Simulation summary

crystal; space group; system; theory; remark; equilibrium log₁₀[c_pair/(c1 c2)] in dilute solution at 100 °C (c1 and c2 for unpaired atoms, all concentrations per host atom); equilibrium log₁₀[c_pair/(c1 c2)] in dilute solution at 400 °C (c1 and c2 for unpaired atoms, all concentrations per host atom)
Cu; Fm-3m; Ag_Cu-C_i pair, 108-site supercell; PBEsol on rescaled r²SCAN geometries; "not checked against measurements; only an order of magnitude, with no vibrational entropy"; 2.1; 1.8